DFT results

w-Al0.546Sc0.454N with a 180° domain wall on (10-10), zigzag inversion domain boundary (IDB*), single random configuration of 216 sites by LDA on r2SCAN+rVV10 geometries (remark: not checked against measurements) -> domain wall energy 171 mJ/m², average barrier to domain-wall displacement by one step with the wall constrained to stay planar 188 mJ/m²
magnesium- and tin-codoped wurtzite AlN, with 25% and 25% of cation sites occupied, respectively, σ = 0, single SQS configuration, Al24Mg12Sn12N48 by PBEsol (remark: the same calculation in r2SCAN+rVV10 missed its lab check) -> kt² 8.7 %
pristine (1-102) facet of α-Al2O3, etch step HF(g) → F (on 1 Al) + H (on 1 O) (HF splitting its H-F bond, starting over Al and O), simulation cell of 1.22 nm² by RPBE//r2SCAN+rVV10 (remark: not checked against measurements) -> E_rxn (product minus isolated reactants) -1.75 eV
bixbyite In2O3, defect pair of the H interstitial and N substituting for O (H_i–N_O), charge +1, spin 1/2, about C1 symmetry, nucleus: In with 4 O at 2.07 to 2.23 Å and 1 N at 2.15 Å, 2.15 Å from the atom with the most spin by r2SCAN on HSE06 geometries (remark: this charge is never the stable one; the isotropic part lacks core polarization) -> isotropic hyperfine coupling constant a_iso for ¹¹⁵In -202 MHz, ¹¹⁵In anisotropic HF coupling A_aniso (A∥ = A_iso + 2A_aniso) -4.12 MHz
ligand-loss step Al(CH3CH(CH2)CH3)3I(ad) → Al(CH3CH(CH2)CH3)2I(ad) + CH3CH(CH2)CH3(ad) on the Al/Sc-terminated Al3Sc(111) slab by optB88-vdW//rev-vdW-DF2 (remark: this method puts whole depositions too far uphill; an adsorbate has partly split) -> reaction energy E_rxn, non-interacting separate adsorbates -0.48 eV
gas-phase addition reaction of MoOF4 with HI giving Mo(OH)F4I by ωB97X-D3(BJ) -> entropy of reaction at 298 K and 1 bar -129.1 J/(mol K), zero-point energy difference (products minus reactants) 13.6 kJ/mol
gas-phase dissociation Mg(OH)(OEt) → Mg(OEt) + OH by ωB97M-V//ωB97X-D3(BJ) (remark: not checked against measurements) -> dissociation energy at 0 K 4.68 eV
gas-phase dissociation MeNO2 → CH2NO2 + H, parent molecule: nitromethane by CCSD(T)//ωB97X-D3(BJ) (remark: not checked against measurements) -> dissociation energy at 0 K 4.30 eV
gaseous Nb(OEt)2, name: diethoxoniobium by ωB97M-V//ωB97X-D3(BJ) (remark: not checked against measurements) -> vertical ionization potential 6.57 eV, IE_ad 6.46 eV, electron affinity at the fixed neutral geometry 0.52 eV, adiabatic electron affinity (EA_a) 0.59 eV, negative-ion vertical detachment energy 0.59 eV
free-standing HfO2 slab (parent phase: polar orthorhombic Pca21, orientation: (001), cation layers: 6), polar axis ∥ c, H2O coverage of 1 per 26 Å² cell on each face, face signs from as-cut P by LDA on r2SCAN+rVV10 geometries (remark: not checked against measurements; the film left that phase as it relaxed, and what it became depends on the search; sensitive to the arrangement of H) -> vacuum level (VL) offset of the +P face with respect to the −P face 0.00 eV
bare Cu(111), bis(ethylcyclopentadienyl)ruthenium adsorbed on a full inhibitor layer of benzenethiol (bound by PhSH → C6H5S* + ½ H2; 5.4 per nm²), less one molecule per cell,, 1.48 nm² cell by rev-vdW-DF2//r2SCAN+rVV10 (remark: not checked against measurements) -> molecular ΔE_ads (negative for binding) -0.52 eV
TaC (space group Fm-3m), randomly distributed substitutional S on C sites, c = 2.9/100 per lattice site, or 6% relative to C sites only by PBEsol -> crystal density 14.3 g/cm3, volume change relative to the perfect crystal with the same number of lattice sites (uncertainty at least 0.5 percentage points) 2.6 %
gaseous Zn(OSiMe3)2, name: bis(trimethylsiloxo)zinc by ωB97M-V//ωB97X-D3(BJ) -> cation energy change on optimisation from the neutral molecule's geometry -0.74 eV
aqueous cleavage of the Si-O bond of Si(OH)3-OAl(OH)3⁻ (a cluster model of a silicate of Al) by F⁻, 1 M etchant, 3 more waters treated explicitly, associative channel by ωB97M-V/C-PCM//B3LYP-D4 (remark: this method missed its lab check; the change with temperature is unreliable; continuum solvation is poor at so high a charge; the metal has fewer neighbors than in many solids, so may react far more easily than its film; the metal may hold too few waters; forms with a further bridge, which can be much lower, were left out) -> common logarithm of the transition-state theory (TST) rate per bond per second in 1 molar etchant at 80 °C -2.5
low-density a-InGaZnO4 (ρ = 4.75 g/cm³), Ga atom (bonded to 4 O; 2.92 Å from the defect) at interstitial H (charge -1; as a hydroxyl; nearest metals Zn at 2.5 Å, In at 2.7 Å, In at 2.7 Å, Ga at 2.9 Å and Ga at 3.6 Å) by r²SCAN (remark: such values missed their lab check; a learned potential made the glass; it may ionize in a larger cell; metals trap two of the electrons, and in HSE06 such forms are almost never as stable as charge +1) -> nuclear quadrupole coupling constant C_Q of ⁷¹Ga 23.2 MHz, quadrupolar asymmetry parameter η_Q 0.63
an isolated pair of neutral K and Bi atoms, lowest electronic state found, relative to the separate atoms by scalar-relativistic Hartree-Fock (remark: not checked against measurements) -> two-body interaction energy at 0.7 Å separation 759.4 eV, two-body interaction energy at 0.8 Å separation 470.9 eV, two-body interaction energy at 0.9 Å separation 306.2 eV, two-body interaction energy at 1 Å separation 205.8 eV
gas-phase reaction BBr3(NH2Me) → BBr3 + MeNH2 by ωB97M-V//PBE0-D3(BJ) (remark: this method missed its lab check) -> bond strength as the dissociation enthalpy at T = 298 K 138.8 kJ/mol, ΔG (298 K, 1 bar) 89 kJ/mol, ΔG (500 K, 1 bar) 55 kJ/mol, ΔG (700 K, 1 bar) 22 kJ/mol
Mo atom inserted into amorphous SiO2, q = +3 e, Fermi level in mid-gap, arithmetic mean over the global-minimum sites of the cells by r2SCAN+rVV10 on r2SCAN geometries (remark: not checked against measurements; a learned potential made the glass) -> solution energy relative to bulk Mo 7.96 eV, solution energy relative to a free Mo atom 1.97 eV
excess oxygen atom in a-MoN, in one cell, at the most stable site, with nearby atoms Mo 2.10, Mo 2.12, Mo 2.21, Mo 2.25, Mo 2.37 Å away, without zero-point energy by r²SCAN (remark: not checked against measurements; a most stable site has a host atom moved to another place, and a lower one may have been missed; a learned potential made the glass) -> ΔE_sol per atom from triplet O2(g) at the lowest-energy site -3.11 eV
dipolar dissociation (DD) channel e⁻ + TiF2(OH) → [OH]⁻ + [TiF2]⁺ + e⁻ (gas phase) by r2SCAN-D4//ωB97X-D3(BJ) (remark: not checked against measurements) -> reaction threshold energy from thermochemistry at 0 K 11.45 eV
slab of AlN(10-10) with one OH adsorbed at each top-layer Al site and one H at each top-layer N site, etch step *Al + *OH + HBr(g) → *Al-Br + H2O(g) (HBr turning OH into H2O), simulation cell of 0.93 nm² by RPBE//r2SCAN+rVV10 (remark: not checked against measurements; a barrierless path may exist; a higher saddle may lie on the way; the saddle covers only a later part of the step; the surface is metastable, as it has a lower form) -> activation energy E_a referenced to the path's starting point 0.85 eV, relative TS energy (separated reactants = 0) 0.63 eV
Ti3Pt5 (space group Ibam), DFT-r2SCAN optimised structure, a_0 < c_0 < b_0 by LAK + Boltzmann transport with a constant relaxation time (remark: the same calculation in r2SCAN missed its lab check on Hall coefficients for a constant mean free path) -> ordinary Hall coefficient R_0 at 295 K in a weak field parallel to a (negative for electron-like carriers) 1.62 ×10⁻¹⁰ m³/C, ordinary low-field Hall coefficient R_H for B ∥ b at 295 K (negative for electrons) 2.63 ×10⁻¹⁰ m³/C, ordinary weak-field Hall coefficient at 295 K with the field along the c axis (negative for electron-like carriers) 4.48 ×10⁻¹⁰ m³/C, orientationally averaged weak-field ordinary Hall coefficient at 295 K 2.91 ×10⁻¹⁰ m³/C
short-circuited RuAl/PbTiO3/RuAl (001) heterostructure with Ru-terminated RuAl and with PbTiO3 in the tetragonal P4mm phase, thickness 17 cation planes, terminated by PbO, RuAl in the CsCl structure strained to match the ferroelectric, abrupt junctions, single-domain state by LDA on r2SCAN+rVV10 geometries (remark: the same calculation in r2SCAN+rVV10 missed its lab check; the electrode is strained by up to 8.0%; a band edge may be pinned at the Fermi level; includes any change in the interface's bonding) -> ferroelectric modulation of the electron barrier height (polarisation away from minus towards the electrode) -0.11 eV
ScAl (space group Pm-3m), Sc self-interstitial (Sc_i), forcing a single Al atom off its regular site by r2SCAN + dilute-defect thermodynamics (remark: not checked against measurements; may not be converged with the cell's size; may depend on the cell's size; it's magnetic in only some functionals) -> E_f,eff (low T, stoichiometric composition) 4.18 eV